Computed values

## ThNF in No. 166, temperature: 300
Boltzmann equation in r²SCAN results
average lattice thermal conductivity at 300 K from the Boltzmann transport equation with r2SCAN: 8.44 W/m·K

## PdAsS in No. 29, wavelength: 633, thickness: 10
PBEsol, for the best-conducting or the mean polarisation results
lowest plasmon energy (best-conducting or mean polarization): 20.08 eV

## NbWNO7 in No. 44
r²SCAN+D4 results
crystal density: 5.50 g cm⁻³
formation energy with respect to competing phases: 153 meV per atom

## Sn2GeSe3 in P3m1
r²SCAN+rVV10 results
average volume per atom: 26 Å^3/atom